compound & symmetry & method & remark & energy of mixing ΔE_mix (reference states: NaYS2 and NaYSe2, both in space group R-3m) [meV/atom] \\
\hline
NaSSeY & Cm, no. 8 & rVV10 & doubtful: it includes the strain energy of another functional's geometry & 6.087 \\